Task: estimate the WC result for B2 TiRu (-4.5% axial strain in the [111] direction).
Answer: density of states within about 0.2 eV of the Fermi level 0.258 states/eV per atom and mean Fermi velocity 7.216 10⁵ m/s

Q: What does HISS give for AlTaGe (#129)?
A: The density of states within about 0.2 eV of the Fermi level is 0.332 states/eV per atom.

Q: What does BEEF-vdW give for Hf2Ti2C3 (#139)?
A: The density of states within about 0.2 eV of the Fermi level is 0.474 states/eV per atom.

Q: What does MS-B86bl give for ScNbCr4 (#216)?
A: The density of states within about 0.2 eV of the Fermi level is 0.559 states/eV per atom.

Task: estimate the r2SCAN+SOC result for TiCuAl4 (P4/mmm).
Answer: density of states within about 0.2 eV of the Fermi level 0.573 states/eV per atom

Q: What does r2SCAN+rVV10 give for CoPdP (#129)?
A: The density of states within about 0.2 eV of the Fermi level is 0.248 states/eV per atom.

Q: What does WC give for Ta5Rh (#123) (biaxially strained by +2% in the (001) plane)?
A: The density of states within about 0.2 eV of the Fermi level is 0.799 states/eV per atom, the energy relative to the unstrained cell is 12.86 meV/atom and the mean in-plane stress, positive in tension is 5.992 GPa.

Q: What does SOGGA give for CrC (Fm-3m)?
A: The density of states within about 0.2 eV of the Fermi level is 1.079 states/eV per atom, the mean Fermi velocity is 2.803 10⁵ m/s, the spin polarisation near the Fermi level is 37.74 % and the largest spin moment on one atom is 0.732 μB.

Task: estimate the HSE06 result for In2SnPb (I-4m2).
Answer: density of states within about 0.2 eV of the Fermi level 0.470 states/eV per atom

Task: estimate the rev-vdW-DF2 result for WVC2 (#166) (with the lattice vectors of WTiC2).
Answer: density of states within about 0.2 eV of the Fermi level 0.580 states/eV per atom and mean Fermi velocity 5.241 10⁵ m/s

Q: What does LDA give for GeSi6C (R3m) (+0.8% uniaxial strain along [1-100])?
A: The density of states within about 0.2 eV of the Fermi level is 0.038 states/eV per atom, the energy relative to the unstrained cell is 0.571 meV/atom and the uniaxial stress, positive in tension is 1.307 GPa.

Task: estimate the PBEsol result for Sr2CaAl (#99).
Answer: density of states within about 0.2 eV of the Fermi level 1.020 states/eV per atom, shear modulus (Hill average) 11.70 GPa, Young's modulus (Hill average) 29.41 GPa, elastic constant C11 35.47 GPa, elastic constant C12 9.29 GPa and elastic constant C13 16.44 GPa